Computed values

WC gives the Lu_Sc defect in Ti3Sc (P63/mmc) (1 of 6 replaced) an electronic density of states near the Fermi level (within about 0.4 eV) of 1.305 states/eV per atom.

GAM predicts that Pt5Rh3 (I4/mmm) has an electronic density of states near the Fermi level (within about 0.4 eV) of 1.713 states/eV per atom.